Calculated properties

ωB97M-V/C-PCM//B3LYP-D4 predicts that water attack on the Si-O linkage in the Si(OSiH3)3-OH cluster (a model of SiO2), assisted by acetic acid, in aqueous solution (3 further explicit waters, etchant at 1 mol/L, associative path) (remark: this method missed its lab check) has a ΔG‡(25 °C, largest rise from reactants or any earlier minimum) of 73.8 kJ/mol and a log₁₀(k_TST/s⁻¹) per bond (25 °C, [etchant] = 1 M) of -0.1.

DLPNO-CCSD(T)/CBS//B3LYP-D4 plus ωB97M-V/SMD solvation gives Si-N bond scission by aqueous H3PO4 in SiF3-N(SiH3)2 (a model cluster for Si3N4) (no further explicit waters, etchant at 1 mol/L, associative path) (remark: this method missed its lab check; ωB97M-V's Si-N barriers are far below those from measured etch rates) a ΔG‡(25 °C, largest rise from reactants or any earlier minimum) of 54.0 kJ/mol and a log₁₀(k_TST/s⁻¹) per bond (25 °C, [etchant] = 1 M) of 3.3.

ωB97M-V/SMD//B3LYP-D4 predicts that aqueous OH⁻ attack on the Si-H bond of Si(SiH3)(OH)2-H, a cluster model of silicon, in the presence of N(CH3)4⁺ (3 further explicit waters, etchant at 1 mol/L, its parts already together, associative path) (remark: this method missed its lab check) has a ΔG‡(25 °C, largest rise from reactants or any earlier minimum) of 42.1 kJ/mol and a log10 of the per-bond transition state theory rate in s⁻¹ at 25 °C with 1 M preformed etchant complex of 5.4.

r2SCAN-D4/SMD//B3LYP-D4 predicts that the aqueous cleavage of the Si-N bond of SiF3-NHSiF3 (a cluster model of silicon nitride) by F⁻ (3 further explicit waters, etchant at 1 mol/L, an alternative to the lowest path found, associative path) (remark: this method missed its lab check; ωB97M-V's Si-N barriers are far below those from measured etch rates) has a ΔG‡(25 °C, largest rise from reactants or any earlier minimum) of 43.8 kJ/mol.

ωB97M-V/SMD//B3LYP-D4 predicts that the aqueous cleavage of the Si-O bond of Si(NH2)(OH)2-OSiH3 (a cluster model of silicon oxynitride) by HO2⁻ (keeping its O-O bond) (3 further explicit waters, etchant at 1 mol/L, an alternative to the lowest path found, associative path) (remark: this method missed its lab check) has a ΔG‡(25 °C, largest rise from reactants or any earlier minimum) of 52.0 kJ/mol.

r2SCAN-D4/SMD//B3LYP-D4 gives aqueous-phase Si–O bond scission by H2O, assisted by NH3, in the Si(OH)3–OB(OH)2 cluster model of borosilicate glass (3 further explicit waters, etchant at 1 mol/L, associative path) (remark: this method missed its lab check) a ΔG‡(25 °C, largest rise from reactants or any earlier minimum) of 47.6 kJ/mol and a log₁₀(k_TST/s⁻¹) per bond (25 °C, [etchant] = 1 M) of 4.4.

ωB97M-V/C-PCM//B3LYP-D4 predicts that hydrolytic cleavage of the silicon–nitrogen bond of the SiCN model compound SiF3-N(CH3)SiH3 facilitated by aqueous H3PO4 (3 further explicit waters, etchant at 1 mol/L, an alternative to the lowest path found, associative path) (remark: this method missed its lab check; rough, as a constrained structure stands in for a saddle; ωB97M-V's Si-N barriers are far below those from measured etch rates) has a ΔG‡(25 °C, largest rise from reactants or any earlier minimum) of 54.4 kJ/mol.

ωB97M-V/SMD//B3LYP-D4 predicts that the aqueous oxidation of the Si-Si bond of SiH(NH2)2-SiH3 (a cluster model of silicon-rich nitride) by H2O2 (3 further explicit waters, etchant at 1 mol/L, multistep oxidation) (remark: this method missed its lab check; rough, as its top isn't a saddle) has a ΔG‡(25 °C, largest rise from reactants or any earlier minimum) of 59.6 kJ/mol, a log₁₀(k_TST/s⁻¹) per bond (25 °C, [etchant] = 1 M) of 2.4 and an Eyring log(k2/M⁻¹ s⁻¹) per bond at 25 °C and infinite dilution of 2.4.